Calculated properties

crystal & symmetry & functional & remark & result \\
\hline
CaZn2Bi2 & P-3m1 & SevenNet-l3i5 (machine-learned potential) & - & Voigt–Reuss–Hill shear modulus 6.34 GPa; Young's modulus (Voigt–Reuss–Hill average) 17.90 GPa; elastic constant C$_{11}$ 49.22 GPa; elastic constant C$_{12}$ 29.78 GPa; elastic constant C$_{13}$ 29.65 GPa; elastic constant C$_{33}$ 32.87 GPa \\
As4 Cu4 Ge3 Si1 Zr4 & I$\bar{4}$2m & PET-OMat-S (machine-learned potential) & - & Voigt–Reuss–Hill shear modulus 65.84 GPa; Young's modulus (Voigt–Reuss–Hill average) 166.5 GPa; Γ-point frequency of the computational cell's topmost phonon branch 275.1 cm⁻¹; ΔH$_{mix}$ relative to ZrCuGeAs (P4/nmm) and ZrCuSiAs (P4/nmm) 3.120 meV/atom; Poisson's ratio (Hill) 0.264; longitudinal wave velocity of the polycrystalline aggregate 5.322 km s⁻¹ \\
Al2 Mg1 S3 Se1 & Cm & HSE06 & - & Voigt–Reuss–Hill shear modulus 22.37 GPa; Young's modulus (Voigt–Reuss–Hill average) 57.46 GPa; ΔH$_{mix}$ relative to MgAl$_2$Se$_4$ (I$\bar{4}$2m) and MgAl$_2$S$_4$ (I$\bar{4}$2m) 3.839 meV/atom; Poisson's ratio (Hill) 0.284; longitudinal wave velocity of the polycrystalline aggregate 5.294 km s⁻¹; S-wave velocity of the polycrystalline material 2.907 km s⁻¹ \\
Hf2 Pt1 Se4 Te2 & Cm & PET-MAD-S 1.6+D3(BJ) (machine-learned potential) & doubtful: the cell is unstable against strain in DFT & Voigt–Reuss–Hill shear modulus 20.32 GPa; Young's modulus (Voigt–Reuss–Hill average) 50.54 GPa; Poisson's ratio (Hill) 0.244 \\